DFT results

| Compound | Symmetry | Method | N(E_F) [per eV per atom] |
|---|---|---|---|
| ZrTa3Nb4 | P4/mmm | DFT (r2SCAN) | 1.53 |
| Ta2Nb3Mo | No. 65 | DFT (r2SCAN) | 1.17 |
| Ca3Si5 | No. 43 | DFT (r2SCAN) | 0.18 |
| La2FeRuAs2O2 | No. 115 | DFT (r2SCAN) | 0.067 |
| Sr8As5Te | I-4 | r2SCAN+rVV10 | 0.56 |
| MgRuZn4 | No. 71 | DFT (r2SCAN) | 0.33 |
| MgRhIrO6 | No. 163 | DFT (r2SCAN) | 0.53 |
| Sr2Au3Ge | Pmm2 | DFT (r2SCAN) | 0.34 |
| Pt7AlSi2 | No. 139 | DFT (r2SCAN) | 0.34 |
| Ir2Ga5 | No. 15 | DFT (r2SCAN) | 0.15 |
| Zr3P | No. 62 | DFT (r2SCAN) | 0.81 |
| Ag2SbSe3 | No. 36 | r2SCAN+rVV10 | 0.63 |